Computed values

[ωB97M-V/SMD//B3LYP-D4] transition state in the aqueous cleavage of the Si-Si bond of Si(SiH3)F2-SiH3 (a cluster model of silicon) by acid hydrolysis with H3O⁺, 3 further explicit waters, etchant at 1 mol/L, direct path with no adduct; at this point: Si-O forms, Si-Si breaks and H transfer: bond order (Wiberg) of the Si–Si linkage to the departing fragment = 0.14, IAO partial charge of the central Si = 1.59 e, q_IAO(leaving Si) = -0.21 e, Wiberg bond order of the Si–O bond being formed = 0.69
[ωB97M-V/SMD//B3LYP-D4] first transition state in the aqueous cleavage of the Si-Si bond of Si(SiH3)2F-SiH3 (a cluster model of silicon) by OH⁻, 3 further explicit waters, etchant at 1 mol/L, associative path; at this point: Si-O forms and H transfer: bond order (Wiberg) of the Si–Si linkage to the departing fragment = 0.97, IAO partial charge of the central Si = 0.55 e, q_IAO(leaving Si) = 0.39 e, Wiberg bond order of the Si–O bond being formed = 0.20
[ωB97M-V/SMD//B3LYP-D4] aqueous SiH2(OH)-SiH2PH2, before any attack on the bond shown by the dash: bond order (Wiberg) of the Si–Si linkage to the departing fragment = 0.95, IAO partial charge of the central Si = 0.87 e, q_IAO(leaving Si) = 0.33 e, HOMO energy level (E_HOMO) = -9.027 eV, lowest unoccupied molecular orbital (LUMO) energy (state may be diffuse) = 0.792 eV
[ωB97M-V/SMD//B3LYP-D4] first transition state in the aqueous cleavage of the Si-Si bond of SiH2(OH)-Si(OH)3 (a cluster model of silicon) by F⁻, 3 further explicit waters, etchant at 1 mol/L, associative path; at this point: Si-F forms (remark: the vibrations don't confirm a saddle): bond order (Wiberg) of the Si–Si linkage to the departing fragment = 0.85, IAO partial charge of the central Si = 0.74 e, q_IAO(leaving Si) = 1.53 e, Wiberg bond order of the Si–F bond being formed = 0.04